First-principles data

ZrNbCAs (space group P-3m1), P-3m1 order with 15% unlike pairs
functional: r2SCAN+rVV10
remark: doubtful: it includes the strain energy of another functional's geometry
energy relative to the P-3m1 order with 10% unlike pairs: 25.31 meV/atom

inverse Heusler Fe2CoSi (space group No. 216), +3% (001) biaxial strain, out-of-plane dimension fixed
functional: DFT-r2SCAN
mean in-plane stress, positive in tension: 11.31 GPa

intermetallic ZrPd8 (space group No. 139), at p = 8 GPa
functional: EAM (force field)
volume: 15.0 Å³/atom

MgHg2ZnTe4 (space group R3m), R3m order with 10% unlike pairs
functional: DFT-r2SCAN
volume: 33.3 Å³/atom

ordered Mg0.5Zn0.5S (space group No. 1), chemically ordered, P1
functional: DFT-HSE06
calculated band gap: 3.77 eV

PbS3 (lead sulfide) (space group No. 11), at p = 6 GPa
functional: rev-vdW-DF2
volume: 21.2 Å³/atom

Nb4C3P (space group No. 166)
functional: DFT-PBEsol
elastic constant C33: 416.4 GPa
elastic constant C44: 128.0 GPa
Poisson's ratio (Hill average): 0.279
longitudinal speed of sound in a polycrystal: 7.785 km/s
transverse speed of sound in a polycrystal: 4.307 km/s
elastic Debye temperature: 620.3 K

C2H4N2S2 (space group No. 14)
functional: rVV10
mean electron effective mass: 1.34 m_e

intermetallic PdFe15 (space group No. 221)
functional: DFT-PBEsol
net magnetic moment: 2.21 μB/atom

MoB (molybdenum monoboride) (space group No. 141), at p = 10 GPa
functional: DFT-PBEsol
lattice constant a: 3.075 Å
lattice constant c: 16.73 Å
density: 8.965 g/cm³
mean distance to the nearest neighbour: 2.065 Å
mean distance from the Mo site to its 7 nearest neighbours: 2.315 Å
measured: MoB (MoB type, I41/amd) at ambient pressure: a = 3.11 Å; MoB (α, I41/amd) at ambient pressure: density 8.65 g/cm³

ordered CaTe0.75S0.25 (space group No. 221)
functional: PET-OMat-S (machine-learned potential)
formation energy: -1.70 eV/atom

intermetallic V6RuCo (space group No. 200), uniaxially strained by -1% along [001]
functional: DFT-r2SCAN
density: 7.531 g/cm³
mean distance to the nearest neighbour: 2.386 Å
shortest distance from Co to its first shell of neighbours: 2.596 Å
longest distance from Co to its first shell of neighbours: 2.622 Å
mean transverse strain: 0.250 %